DFT results

Crystal, Symmetry, System, Functional, Result
α-NiMoO4, C2/m, -, "HSE06, on the structure from r²SCAN+U, of the electrons alone, at long wavelengths", birefringence 0.090; refractive index 2.088
NiMn3Hf2, P63/mmc, "double counting: fixed, bands: r2scan, kelvin: 600, wavelength: 5000", r²SCAN+DMFT at 600 K with a fixed double counting, "paramagnet's gap in DMFT's optics 0.0 eV; reflectance at 5000 nm by DMFT 84 %; absorption coefficient at 5000 nm by DMFT 28.9 per μm; weight of the conductivity under 0.5 eV by DMFT, as a share of the bands' 95 %; solar absorptance of a flat surface by DMFT 35.7 %; daylight transmittance of a metal's 10 nm film by DMFT 17 %"
NaAlP2S6, Fdd2, -, HSE, computed band gap 3.69 eV
ordered GeSe0.75S0.25, Pmn21, -, G0W0@r²SCAN, lifetime of electrons 15 eV above the conduction bottom by G0W0 0.40 fs
SmRbS2, R-3m, -, r²SCAN, energy of formation -2.14 eV/atom
BeHg3S4, I-42m, -, HSE, computed least direct gap 1.41 eV
theta-triiron carbide, -, -, G0W0@PBEsol, lifetime of electrons at 2 eV by G0W0 from PBEsol 2.8 fs; inelastic mean free path of electrons at 2 eV by G0W0 from PBEsol 0.5 nm; inelastic mean free path of electrons at 5 eV by G0W0 from PBEsol 0.4 nm; lifetime of holes at 2 eV by G0W0 from PBEsol 2.8 fs; inelastic mean free path of holes at 2 eV by G0W0 from PBEsol 0.3 nm; ratio of majority to minority electrons' paths at 2 eV by G0W0 from PBEsol 5.19
VO, Pmmn, -, r²SCAN+DMFT at 600 K with no U on the anions, photon energy at which an insulator's absorption reaches 5 per μm by DMFT 2.4 eV; solar absorptance of a 200 nm film by DMFT 25.3 %; absorption coefficient at 633 nm by DMFT 1.0 per μm; reflectance at 633 nm by DMFT 20 %; gap of the paramagnet in DMFT's optics 2.0 eV
ilmenite-type magnesium metagermanate(0001) slab, -, -, r²SCAN+U, ionization energy 5.84 eV
ZnBeSi2As4, I-42m, -, HSE, lattice thermal conductivity along a at 300 K by the Boltzmann equation in HSE06 45.55 W/(m K); lattice thermal conductivity along b at 300 K by the Boltzmann equation in HSE06 45.55 W/(m K); lattice thermal conductivity along c at 300 K by the Boltzmann equation in HSE06 36.56 W/(m K); free path beyond which half of the heat is carried at 300 K by the Boltzmann equation in HSE06 438.6 nm; mean lattice thermal conductivity with one isotope of each element at 300 K by the Boltzmann equation in HSE06 44.89 W/(m K); share of the heat-carrying phonons' scattering that is by four-phonon collisions at 300 K by the Boltzmann equation in HSE06 8.0 %
In4NiSr, Cmcm, -, r²SCAN, density 7.13 g/cm³; energy above competing phases 16 meV/atom; cohesive energy 3.07 eV/atom; states at Fermi level 0.37 per eV per atom
Cu2ZnGeTe2S2, C2, -, r²SCAN+rVV10, lattice thermal conductivity in its best direction at 300 K by the Boltzmann equation in r2SCAN 6.79 W/(m K)
Pt8Ho2B(115) slab, Amm2, -, r²SCAN, surface energy 1.40 J/m2
BeGeP2, I-42d, -, r²SCAN, bulk modulus 91 GPa
ScCu3Se3, R-3, -, r²SCAN, shear modulus 33 GPa; Young's modulus 86 GPa
Ag2MgSnTe4, I-4, -, HSE06+D3, volume 31.8 Å³/atom